| compound | space group | functional | volume at 300 K with vibrations by a learned potential [Å³ per atom] |
|---|---|---|---|
| Mg4Ir7Sb6 | Im-3m | a learned potential, at 300 K with vibrations, on a structure that the potential relaxed and DFT didn't | 18.09 |